crystal; case; theory; remark; ΔE, separated reactants → adsorbed products [eV]; ΔE, separated reactants → separated products [eV]
amorphous HfO2 bearing 6.7 fluorine atoms per square nanometer; "reaction [C4H9S]* + MoCl5 → Cl* + [C4H9S]MoCl4 at a full inhibitor layer of butanethiol (bound by BuSH + F* → C4H9S* + HF; 4.2 per nm²), slab cell with a surface area of 1.19 nm²"; optB88-vdW//r²SCAN+rVV10; "not checked against measurements; one patch of a glass that a learned potential made; the slab has a lower form"; -1.38; -0.50